Computed values

crystal	space group	case	theory	remark	result
Lu₂YN₃	Immm, no. 71	-	r²SCAN	-	directional harmonic mean hole mass ⟨1/mh*⟩⁻¹ 0.357 mₑ; Voigt–Reuss–Hill shear modulus 144.7 GPa; Young's modulus (Voigt–Reuss–Hill average) 342.4 GPa
ordered CdS₀.₇₅Te₀.₂₅	Amm2, no. 38	(010)-plane biaxial strain: +3%, cell clamped out of plane	PBE	doubtful: the gap is so narrow that the bands may be inverted	directional harmonic mean hole mass ⟨1/mh*⟩⁻¹ 0.160 mₑ
K₂HF	P4/mmm, no. 123	(110) biaxial strain, ε = +3%	PBE	-	directional harmonic mean hole mass ⟨1/mh*⟩⁻¹ 1.311 mₑ
WMo3O12	Pm	-	rVV10	-	directional harmonic mean hole mass ⟨1/mh*⟩⁻¹ 1.780 mₑ